First-principles data

Compound; System; Theory; Remark; Isotropic ¹⁷O hyperfine coupling [MHz]; Principal ¹⁷O hyperfine value (smallest in size) [MHz]; Principal ¹⁷O hyperfine value (middle in size) [MHz]; Principal ¹⁷O hyperfine value (largest in size) [MHz]
a-InGaZnO (In:Ga:Zn = 3:1:1); "O atom (neighbours Ga at 1.89 Å (which has 4 O), In at 2.04 Å (5 O), In at 2.06 Å (3 O); 2.52 Å from the defect) at an O vacancy holding one H (charge 0; as H on metal; the missing O was bonded to 4 In; nearest metals In at 2.1 Å, In at 2.1 Å, In at 2.6 Å, In at 2.6 Å and In at 2.9 Å)"; r2SCAN meta-GGA; "not checked against measurements; a learned potential made the glass; it may ionize in a larger cell; this form is never the stable one in HSE06"; -37.5; -25.3; -25.5; -61.8